PBEsol gives ZrOTe (P4/nmm) a modulus of rigidity (Hill average) of 35.47 GPa, a VRH Young's modulus of 86.45 GPa, an elastic stiffness constant C11 of 210.5 GPa, an elastic stiffness constant C12 of 62.18 GPa and an elastic stiffness constant C13 of 11.87 GPa. TM predicts that InBa3O (Pm-3m) (+3% biaxial strain in the (001) plane, other dimensions held) (remark: doubtful) has a total energy per atom referenced to zero strain of 12.18 meV/atom. PBEsol gives CaPtCu2 (R3m) a formation energy from the elements of -0.3 eV per atom. PBEsol predicts that Au2CaBa (P4/mmm) has an elastic stiffness constant C33 of 79.34 GPa, an elastic stiffness constant C44 of 17.95 GPa, an intraband plasma frequency ω_p (isotropic average) of 4.806 eV, an intraband plasma energy for polarisation parallel to the basal plane of 4.787 eV, a ħω_p,c of 4.845 eV and an orientation-averaged ρλ product of 13.84 10⁻¹⁶ Ω m². PBEsol+DMFT gives GaPd2SrP (I4mm) a calculated energy band gap of 0.0 eV. MVS gives VCl2 (C2/m) (+4.5% shear strain between [010] and [001]) a largest local magnetic moment (spin contribution) of 2.663 Bohr magnetons. r²SCAN gives SrCaSb (I4/mmm) (at 4 GPa) an atomic volume of 31 A^3/atom. SevenNet-0+D3(BJ) (machine-learned potential) gives RbLiMg3O4 (Cm) a bulk modulus B of 71 GPa.